rev-vdW-DF2//r2SCAN+rVV10 gives the reaction Hf(TMEDA)* + 4 F* → HfF4(TMEDA)(g) (TMEDA = tetramethylethylenediamine) at the added Hf atom (originally bonded to 6 F) on HfF$_{4}$(100) + 1 HfF$_{4}$ unit (lateral cell area of 1.52 nm²) (remark: not checked against measurements) a desorption energy of the etching product of 2.00 eV. LAK on r2SCAN geometries gives an In atom (bonded to 5 O; to 6 O without the defect; 2.85 Å from the defect) at an O vacancy (charge +2; the missing O was bonded to 3 In and 1 Zn; nearest metals Zn at 1.9 Å, In at 2.1 Å, In at 2.4 Å, In at 2.9 Å and In at 3.3 Å) in amorphous In-Zn oxide (In:Zn = 2:1) (remark: such values missed their lab check, which had only other elements; a learned potential made the glass; includes a lasting rearrangement of the glass) a ¹¹⁵In C_Q of 186 MHz.